First-principles data

CSi3 [R3m], (11-20) surface, 5.1 Å film / PBEsol / surface energy 1.24 J/m²
PdNiGe2 [Pmc21], (010) surface, 6.0 Å film / r2SCAN / surface energy 1.54 J/m²
baddeleyite titanium dioxide(001) slab, 7.5 Å thick film / PBE / surface energy 0.50 J/m² [expt.: TiO2 (rutile, P42/mnm): mean surface energy 2.2 J/m² (surface enthalpy)]
GST(010) slab [Cm, no. 8], 12.0 Å thick film / r2SCAN+rVV10 (remark: doubtful: it includes the strain energy of another functional's geometry) / surface energy 0.27 J/m²
CaCuP [P63/mmc], (11-20) surface, 6.1 Å film / PBE / surface energy 1.11 J/m²
InGaAsBi(11-20) slab [R3m, no. 160], 8.8 Å thick film / PBEsol / surface energy 0.44 J/m²
IrCo6 intermetallic [C2/m, no. 12], (100) facet, 4.1 Å thick film / PBE (remark: doubtful: it includes the strain energy of another functional's geometry) / surface energy 2.62 J/m²
YVAl6 [I4mm], (100) surface, 4.0 Å film / PET-OMat-S (machine-learned potential) / surface energy 1.27 J/m²